Computed values

At the RPBE level, monoclinic ordered Hg0.125Zn0.875Te (Pm) shows a hole mass (harmonic mean over directions) of 0.179 m_e.
According to r²SCAN, cubic BaSnO3 (Pm-3m) (remark: doubtful) has a hole mass (harmonic mean over directions) of 1.034 m_e.
According to r2SCAN+D3(BJ), orthorhombic ordered Ca0.5Sr0.5SnO3 (Amm2) (remark: doubtful) has a hole mass (harmonic mean over directions) of 1.397 m_e.
At the PBE+D3(BJ) level, cubic K3TeF (Pm-3m) (+2.4% biaxial strain in the (001) plane, other dimensions held) shows a hole mass (harmonic mean over directions) of 0.688 m_e, an energy relative to the unstrained cell of 5.647 meV/atom and a mean in-plane stress, positive in tension of 1.217 GPa.
At the GGA-PBE level, orthorhombic ordered PbZr0.5Ti0.5O3 (Imm2) shows a hole mass (harmonic mean over directions) of 0.553 m_e.
At the r²SCAN level, orthorhombic ordered Mg0.4Cd0.2Zn0.4Se (Imm2) shows a hole mass (harmonic mean over directions) of 0.477 m_e.
According to GGA-PBEsol, anatase-type stannic oxide (-1.5% biaxial strain in the (100) plane) (remark: doubtful) has a hole mass (harmonic mean over directions) of 2.953 m_e.
At the r²SCAN level, PbZrO3 (Amm2) (+0.8% biaxial strain in the (001) plane) shows a hole mass (harmonic mean over directions) of 0.623 m_e, an energy relative to the unstrained cell of 1.453 meV/atom and a mean in-plane stress, positive in tension of 2.149 GPa.
According to GGA-PBEsol, monoclinic Cd6ZnSTe6 (Cm) (+1% biaxial strain in the (100) plane, other dimensions held) has a hole mass (harmonic mean over directions) of 0.141 m_e, an energy relative to the unstrained cell of 1.603 meV/atom and a mean in-plane stress, positive in tension of 0.983 GPa.
According to GGA-PBE, an atomically thin sheet of Bi2Te2Se has a hole mass (harmonic mean over directions) of 0.363 m_e.
At the LDA level, langasite-type Ba3Ga3Si2TaO14 shows a hole mass (harmonic mean over directions) of 2.961 m_e.
At the GLLB-SC level, rhombohedral lithium orthotellurate (R-3) (+3.6% biaxial strain in the (0001) plane, other dimensions held) (remark: doubtful) shows a hole mass (harmonic mean over directions) of 6.569 m_e.
At the GGA-PBEsol level, γ-Si3N4 (Fd-3m) (remark: doubtful) shows a hole mass (harmonic mean over directions) of 0.780 m_e.
According to GGA-PBEsol, monoclinic ordered Al0.5Sc0.25In0.25N (P2/m) (+1.6% uniaxial strain along [001]) (remark: doubtful) has a hole mass (harmonic mean over directions) of 0.641 m_e.
According to LDA, monoclinic ordered MoS0.25Se1.75 (Pm) (+3% biaxial strain in the (001) plane) has a hole mass (harmonic mean over directions) of 0.755 m_e.
At the GGA-PBEsol level, rhombohedral SnSi6C7 (R3m) (-1% biaxial strain in the (0001) plane) shows a hole mass (harmonic mean over directions) of 0.607 m_e, an energy relative to the unstrained cell of 3.810 meV/atom and a mean in-plane stress, positive in tension of -5.510 GPa.